Computed values

Crystal	Space group	measured	Theory	Result
rhombohedral HfH2S	R3m, No. 160	-	r²SCAN shifted to the HSE06 gap	refractive index at long wavelengths 3.55; electronic permittivity 12.6; refractive index at 589 nm 3.06; birefringence at long wavelengths 0.787; birefringence at 589 nm 0.357; onset of direct absorption at 1 per μm 1.18 eV
monoclinic TlTcH2Cl8	C2/m, No. 12	-	r²SCAN+rVV10	largest spin moment within a sphere 1.78 μB
orthorhombic SrSi2O5	Cmce, No. 64	-	r²SCAN shifted to the HSE06 gap	refractive index at 589 nm (along a) 1.77; refractive index at 589 nm (along b) 1.78; refractive index at 589 nm (along c) 1.76
orthorhombic CuHgSCl	Pbam, No. 55	CuHgSCl (orthorhombic): density 6.16 g/cm³ (295 K, from X-ray cell)	r²SCAN+rVV10	energy above hull 6 meV/atom; cohesive energy 2.82 eV/atom; density 6.28 g/cm³; formation energy with spin-orbit coupling -0.509 eV/atom
orthorhombic CsPmCdSe3	Cmcm, No. 63	-	r²SCAN+rVV10	energy of formation -1.6 eV/atom
monoclinic TaWO5	C2/c, No. 15	-	HSE	calculated least direct gap 1.60 eV
orthorhombic La3SnTe2	Immm, No. 71	-	r²SCAN+rVV10	interband ε2 (0.5 eV) 4.2; interband ε2 (0.75 eV) 1.4; interband ε2 (1 eV) 4.4; interband ε2 (1.25 eV) 7.6; interband ε2 (1.5 eV) 8.9; interband ε2 (2 eV) 9.5
monoclinic TaOI2Cl	C2/m, No. 12	-	r²SCAN+rVV10 shifted to the HSE06 gap	refractive index at long wavelengths 2.42; electronic permittivity 5.87; refractive index at 589 nm 2.77; birefringence at long wavelengths 0.312; birefringence at 589 nm 0.580; onset of direct absorption at 1 per μm 2.25 eV
Sr4Ru6O18Cl	I23	-	r²SCAN	elastic constant (C11) 173 GPa; elastic constant (C12) 49.1 GPa; elastic constant (C44) 33.2 GPa
cubic caesium bismuthide (Cs3Bi)	Fm-3m, No. 225	-	r²SCAN+rVV10	mean electron mass 0.18 m_e
tetragonal Sc5ZnAl4	P4/mmm, No. 123	-	r²SCAN	volume 19 Å³/atom
tetragonal SrPdZn6	P4/mmm, No. 123	-	r²SCAN	width of hyperbolic range 0.00 eV; mean interband ε2 from 800 to 2500 nm 41
rhombohedral RbTlO2	R-3m, No. 166	-	r²SCAN	field gradient Vzz (O) -3.80 ×10²¹ V/m²; field gradient's asymmetry (O) 0.00; quadrupole coupling size (O) 2.35 MHz; highest NQR line (O) 0.706 MHz
tetragonal LaIr3Ga4	P4/mmm, No. 123	-	r²SCAN	energy of formation -0.6 eV/atom
KCdPuBr6	P-31c	-	r²SCAN+rVV10	magnetisation 0.18 T
trigonal Sr3Fe3TaSi2O14	P321, No. 150	-	r²SCAN+U	bulk modulus 98 GPa
orthorhombic CuMgO2	Cmmm, No. 65	-	r²SCAN	volume 10 Å³/atom
monoclinic CaPdGe3	P2/m, No. 10	-	r²SCAN	absorption of a small sphere in water (400 to 700 nm) 17 μm²/μm³; absorption of a small sphere in water (700 to 1350 nm) 6.4 μm²/μm³
monoclinic Ti2Ni2Cu3	C2/m, No. 12	-	r²SCAN	nearest neighbours (Cu–Cu) 2.50 Å; nearest neighbours (Ti–Ni) 2.50 Å
cubic Pd2Sc2O7	Fd-3m, No. 227	-	r²SCAN	shear modulus 112 GPa; Young's modulus 288 GPa; Poisson ratio 0.28; density 5.84 g/cm³; hydrostatic bulk modulus 217 GPa; universal anisotropy index 0.03
Cs8I3Br5	R-3m	-	r²SCAN+rVV10	hole mass (in the ab plane) 5.3 m_e; hole mass (along c) 15 m_e
tetragonal Ti2Fe2RhIrAl2	P-4m2, No. 115	-	r²SCAN	volume 13 Å³/atom
tetragonal CaCoCuGe2	I-4m2, No. 119	-	r²SCAN	states at the Fermi level 0.46 per eV per atom
monoclinic RhCuSb6	C2/m, No. 12	-	r²SCAN+rVV10	nearest neighbours (Rh–Sb) 2.63 Å; nearest neighbours (Cu–Sb) 2.64 Å
hexagonal ZnZr4N3	P63/mmc, No. 194	-	r²SCAN	resistivity times mean free path along worst axis 23.7 ×10⁻¹⁶ Ω m²
MgS2O6F2	P-3	-	r²SCAN+rVV10 shifted to the HSE06 gap	refractive index at long wavelengths 1.50; electronic permittivity 2.25; refractive index at 589 nm 1.51; birefringence at long wavelengths 0.058; birefringence at 589 nm 0.060; Abbe number 93
monoclinic Ce5UN6	C2/m, No. 12	-	r²SCAN	net moment 0.0 μB/atom
cubic LaRuGa3	Pm-3m, No. 221	-	r²SCAN	wavelength (dip in reflectance) 540 nm; reflectance (dip in reflectance) 40 %
V2Pd2Pt	Cmmm	-	r²SCAN	net moment 0.0 μB/atom
rhombohedral TiSnS2	R-3m, No. 166	-	r²SCAN	permittivity at 633 nm (ε1) -4.5; permittivity at 633 nm (ε2) 9.6
Y2O2(CN2)	P-3m1	-	GW (G₀W₀@r²SCAN)	calculated band gap 5.9 eV
tetragonal SrRu2Ga2C	P4/mmm, No. 123	-	r²SCAN	energy of formation -0.4 eV/atom